[r2SCAN+U and HSE06] CuFeO5P [Pnma]: maximum polar LO phonon wavenumber = 1177 cm-1
[r2SCAN and r2SCAN+rVV10] Ba2Sr3CaS6 [C2/m]: maximum polar LO phonon wavenumber = 294 cm-1
[r²SCAN] strontium orthostannate [P42/ncm]: maximum polar LO phonon wavenumber = 735 cm-1
[r²SCAN] sodium zirconium phosphate [R-3c]: maximum polar LO phonon wavenumber = 1239 cm-1
[r²SCAN] AuCa2As [Fm-3m]: maximum polar LO phonon wavenumber = 191 cm-1
[r2SCAN and r2SCAN+rVV10] defect chalcopyrite cadmium indium selenide: maximum polar LO phonon wavenumber = 233 cm-1
[r2SCAN and r2SCAN+rVV10] Sr6Sb2AsP [P21/c]: maximum polar LO phonon wavenumber = 268 cm-1
[r2SCAN+rVV10 and HSE06] CoC4N2H4Cl2 [Cmmm] (remark: has imaginary modes): maximum polar LO phonon wavenumber = 3232 cm-1
[r²SCAN] Cd2HgO3 [R-3m]: maximum polar LO phonon wavenumber = 714 cm-1
[r2SCAN+U and HSE06] KFeF4 [Cmcm]: maximum polar LO phonon wavenumber = 635 cm-1
[r2SCAN and r2SCAN+rVV10] tin monoxide [Pmn21]: maximum polar LO phonon wavenumber = 629 cm-1
[r²SCAN] RhScCa3O6 [R-3c]: maximum polar LO phonon wavenumber = 681 cm-1
[r²SCAN] Bi2W3O16Te2 [C2/c]: maximum polar LO phonon wavenumber = 968 cm-1
[r2SCAN+U and HSE06] V2Sr3O3S4 [P63]: maximum polar LO phonon wavenumber = 862 cm-1
[r²SCAN] double perovskite MoZnBa2O6: maximum polar LO phonon wavenumber = 699 cm-1
[r²SCAN] Ba2ZnWO6 [Fm-3m]: maximum polar LO phonon wavenumber = 699 cm-1
[r2SCAN and HSE06] Th2FeS5 [C2/c]: maximum polar LO phonon wavenumber = 353 cm-1
[r2SCAN+U and HSE06] CuNi2P2O8 [P-1]: maximum polar LO phonon wavenumber = 1187 cm-1
[r²SCAN] red lead [P42/mbc]: maximum polar LO phonon wavenumber = 554 cm-1
[r2SCAN+rVV10 and HSE06] silver(II) nitrate [P21/c]: maximum polar LO phonon wavenumber = 1529 cm-1
[r2SCAN and r2SCAN+rVV10] cesium magnesium bromide [P63/mmc]: maximum polar LO phonon wavenumber = 298 cm-1
[r²SCAN] AlMgBO4 [Pnma]: maximum polar LO phonon wavenumber = 1223 cm-1
[r²SCAN] potassium cyanamide [C2/m]: maximum polar LO phonon wavenumber = 2098 cm-1
[r²SCAN] CdP2 [I4122]: maximum polar LO phonon wavenumber = 433 cm-1